Simulation summary

crystal; space group; case; functional; remark; surface formation energy [J m⁻²]; observed
LuN; Fm-3m; (001) surface plane, 11.9-Å-thick slab; PBE; -; 1.15; -
monoclinic ZrO2; P2_1/c; (010) surface plane, 10.5-Å-thick slab; PBEsol; doubtful: it includes the strain energy of another functional's geometry; 2.36; ZrO2 (monoclinic, P21/c): mean surface energy 1.9 J/m² (surface enthalpy, derived from experimental data)